Compound & System & Method & Remark & Result \\
\hline
gaseous PdOF & name: fluorooxopalladium & CCSD(T)//ωB97X-D3(BJ) & not checked against measurements & first vertical ionization energy 11.20 eV; adiabatic ionization energy 11.11 eV; vertical electron affinity (VEA) 3.06 eV; adiabatic EA 3.13 eV; vertical electron detachment energy of the anion 3.22 eV \\
gaseous [InH3]2 & name: indium trihydride dimer & B2GP-PLYP-D3(BJ)//ωB97X-D3(BJ) & not checked against measurements & first vertical ionization energy 10.49 eV; adiabatic ionization energy (cation is a weakly bound complex of fragments) 7.75 eV; AEA (anion rearranges) 0.88 eV; vertical detachment energy (VDE) of the structurally rearranged anion 3.02 eV \\
gaseous HfCl4(NH3) & name: amminetetrachlorohafnium & CCSD(T)//ωB97X-D3(BJ) & not checked against measurements & first vertical ionization energy 11.19 eV; adiabatic ionization energy 10.14 eV; vertical electron affinity (VEA) 0.14 eV; adiabatic EA 0.75 eV; vertical electron detachment energy of the anion 1.57 eV \\
gaseous SnF2Cl2 & name: dichlorodifluorotin & B2GP-PLYP-D3(BJ)//ωB97X-D3(BJ) & not checked against measurements & first vertical ionization energy 12.63 eV; adiabatic ionization energy 11.95 eV; vertical electron affinity (VEA) 1.36 eV; adiabatic EA 2.56 eV; vertical electron detachment energy of the anion 3.86 eV \\
gaseous SiI(OMe) & name: iodo(methoxo)silicon & PBE0-D3(BJ)//ωB97X-D3(BJ) & not checked against measurements & first vertical ionization energy 8.91 eV; adiabatic ionization energy 8.57 eV; vertical electron affinity (VEA) 0.53 eV; adiabatic EA 0.92 eV; vertical electron detachment energy of the anion 1.33 eV \\
gaseous TiCl3(NEt2) & name: trichloro(diethylamido)titanium & PBE0-D3(BJ)//ωB97X-D3(BJ) & not checked against measurements & first vertical ionization energy 9.03 eV; vertical electron affinity (VEA) 1.51 eV; adiabatic EA 2.07 eV; vertical electron detachment energy of the anion 2.46 eV \\
gaseous ZrCpH3 & name: (cyclopentadienyl)trihydridozirconium & ωB97M-V//ωB97X-D3(BJ) & not checked against measurements & first vertical ionization energy 9.70 eV; adiabatic ionization energy (rearranged cation) 7.26 eV; vertical electron affinity (VEA) 0.26 eV; adiabatic EA 0.67 eV; vertical electron detachment energy of the anion 0.92 eV \\
gaseous Mo(CO)3(NH3) & name: amminetricarbonylmolybdenum & B2GP-PLYP-D3(BJ)//ωB97X-D3(BJ) & not checked against measurements & first vertical ionization energy 7.67 eV; adiabatic ionization energy 7.43 eV; vertical electron affinity (VEA) 0.69 eV; adiabatic EA 0.84 eV; vertical electron detachment energy of the anion 0.87 eV \\
gaseous ZnMe2(SMe2) & name: (dimethyl sulfide)dimethylzinc & PBE0-D3(BJ)//ωB97X-D3(BJ) & not checked against measurements & first vertical ionization energy 8.40 eV; adiabatic ionization energy 7.54 eV \\
gaseous Al(vinyl)3 & name: trivinylaluminium & CCSD(T)//ωB97X-D3(BJ) & not checked against measurements & first vertical ionization energy 10.00 eV; adiabatic ionization energy 9.11 eV; adiabatic EA 0.27 eV; vertical electron detachment energy of the anion 0.85 eV \\
gaseous SiH(NEt2)2 & name: bis(diethylamido)hydridosilicon & B2GP-PLYP-D3(BJ)//ωB97X-D3(BJ) & not checked against measurements & first vertical ionization energy 6.41 eV; adiabatic ionization energy 5.10 eV; vertical electron affinity (VEA) 0.17 eV; adiabatic EA 0.98 eV; vertical electron detachment energy of the anion 1.81 eV \\
gaseous NiOBr & name: bromooxonickel & r2SCAN-D4//ωB97X-D3(BJ) & not checked against measurements & first vertical ionization energy 10.47 eV; adiabatic ionization energy (rearranged cation) 10.24 eV; vertical electron affinity (VEA) 3.23 eV; adiabatic EA 3.20 eV; vertical electron detachment energy of the anion 3.31 eV \\
gaseous GaMe3(C2H4) & name: (ethylene)trimethylgallium & PBE0-D3(BJ)//ωB97X-D3(BJ) & not checked against measurements & first vertical ionization energy 8.96 eV; adiabatic ionization energy 8.01 eV; adiabatic EA 0.48 eV; vertical electron detachment energy of the anion 1.85 eV \\
gaseous c-C5F10 & name: decafluorocyclopentane & ωB97M-V//ωB97X-D3(BJ) & probably too low, as the hole spreads too widely & first vertical ionization energy 12.69 eV \\
gaseous SiCl2(thf) & name: dichloro(tetrahydrofuran)silicon & r2SCAN-D4//ωB97X-D3(BJ) & not checked against measurements & first vertical ionization energy 8.08 eV; adiabatic ionization energy 7.12 eV; EA_ad (anion is a loosely bound fragment complex) 0.85 eV; vertical electron detachment energy of the weakly bound anionic fragment complex 1.81 eV \\
gaseous Mg(CF3)Cl & name: chloro(trifluoromethyl)magnesium & PBE0-D3(BJ)//ωB97X-D3(BJ) & not checked against measurements & first vertical ionization energy 10.76 eV; adiabatic ionization energy 9.77 eV; vertical electron affinity (VEA) 0.51 eV; adiabatic EA 1.29 eV; vertical electron detachment energy of the anion 2.04 eV \\
gaseous RhO(OH) & name: hydroxooxorhodium & CCSD(T)//ωB97X-D3(BJ) & not checked against measurements; spin-contaminated & first vertical ionization energy 9.50 eV; adiabatic ionization energy 9.35 eV \\
gaseous Zn(tBu) & name: (tert-butyl)zinc & r2SCAN-D4//ωB97X-D3(BJ) & not checked against measurements & first vertical ionization energy 6.80 eV; adiabatic ionization energy 6.64 eV; vertical electron affinity (VEA) 0.70 eV; adiabatic EA 0.78 eV; vertical electron detachment energy of the anion 0.85 eV \\
gaseous Ru(iPrCp) & name: (isopropylcyclopentadienyl)ruthenium & B2GP-PLYP-D3(BJ)//ωB97X-D3(BJ) & - & first vertical ionization energy 5.40 eV \\
gaseous IrH2Cl2 & name: dichlorodihydridoiridium & B2GP-PLYP-D3(BJ)//ωB97X-D3(BJ) & not checked against measurements & first vertical ionization energy 9.38 eV; adiabatic ionization energy 9.22 eV; vertical electron affinity (VEA) 2.74 eV; adiabatic EA 2.97 eV; vertical electron detachment energy of the anion 3.16 eV \\
gaseous InH2(NMe3) & name: dihydrido(trimethylamine)indium & ωB97M-V//ωB97X-D3(BJ) & not checked against measurements & first vertical ionization energy 6.35 eV; adiabatic ionization energy 5.40 eV; vertical electron affinity (VEA) 0.29 eV; adiabatic EA 0.89 eV; vertical electron detachment energy of the anion 1.31 eV \\
gaseous SiH(NH2)2 & name: diamidohydridosilicon & r2SCAN-D4//ωB97X-D3(BJ) & not checked against measurements & first vertical ionization energy 7.28 eV; adiabatic ionization energy 5.97 eV; vertical electron affinity (VEA) -0.07 eV; adiabatic EA 0.61 eV; vertical electron detachment energy of the anion 1.49 eV \\
gaseous Mo(O2CH)3 & name: tris(formato)molybdenum & B2GP-PLYP-D3(BJ)//ωB97X-D3(BJ) & not checked against measurements & first vertical ionization energy 8.79 eV; adiabatic ionization energy 8.05 eV; vertical electron affinity (VEA) 0.29 eV; adiabatic EA 1.26 eV; vertical electron detachment energy of the anion 3.38 eV \\
gaseous Ga(Me-amd) & name: (N,N'-dimethylacetamidinato)gallium & ωB97M-V//ωB97X-D3(BJ) & not checked against measurements & first vertical ionization energy 7.66 eV; adiabatic ionization energy 7.32 eV \\
gaseous ZrCl3(NSi2H6) & name: trichloro(disilylamido)zirconium & ωB97M-V//ωB97X-D3(BJ) & not checked against measurements & first vertical ionization energy 10.30 eV; adiabatic ionization energy 9.51 eV; vertical electron affinity (VEA) 0.75 eV; adiabatic EA 1.45 eV; vertical electron detachment energy of the anion 2.13 eV \\
gaseous HfO(OH)2 & name: dihydroxooxohafnium & CCSD(T)//ωB97X-D3(BJ) & not checked against measurements & first vertical ionization energy 10.41 eV; adiabatic ionization energy 9.27 eV; vertical electron affinity (VEA) 1.25 eV; adiabatic EA 1.42 eV; vertical electron detachment energy of the anion 1.51 eV \\
gaseous MoO2(NH2)2 & name: diamidodioxomolybdenum & B2GP-PLYP-D3(BJ)//ωB97X-D3(BJ) & not checked against measurements; spin-contaminated & first vertical ionization energy 9.74 eV \\
gaseous SbOCl3 & name: trichlorooxoantimony & ωB97M-V//ωB97X-D3(BJ) & not checked against measurements & first vertical ionization energy 10.81 eV; adiabatic ionization energy 10.15 eV; vertical electron affinity (VEA) 1.84 eV; adiabatic EA 3.07 eV; vertical electron detachment energy of the anion 4.30 eV \\
gaseous Hf(NMe2)2(OEt) & name: bis(dimethylamido)(ethoxo)hafnium & r2SCAN-D4//ωB97X-D3(BJ) & not checked against measurements & first vertical ionization energy 5.75 eV; adiabatic ionization energy 5.43 eV; vertical electron affinity (VEA) 0.06 eV; adiabatic EA 0.09 eV; vertical electron detachment energy of the anion 0.25 eV \\
gaseous ZrOCl2 & name: dichlorooxozirconium & ωB97M-V//ωB97X-D3(BJ) & not checked against measurements & first vertical ionization energy 11.41 eV; adiabatic ionization energy 10.61 eV; vertical electron affinity (VEA) 1.83 eV; adiabatic EA 2.01 eV; vertical electron detachment energy of the anion 2.14 eV \\
gaseous AuMe(CO) & name: carbonyl(methyl)gold & B2GP-PLYP-D3(BJ)//ωB97X-D3(BJ) & not checked against measurements & first vertical ionization energy 9.62 eV; adiabatic ionization energy 9.34 eV; adiabatic EA 0.06 eV; vertical electron detachment energy of the anion 0.75 eV \\
gaseous GaO(OH) & name: hydroxooxogallium & B2GP-PLYP-D3(BJ)//ωB97X-D3(BJ) & not checked against measurements & first vertical ionization energy 10.29 eV; adiabatic ionization energy 10.06 eV; vertical electron affinity (VEA) 0.57 eV; adiabatic EA 1.17 eV \\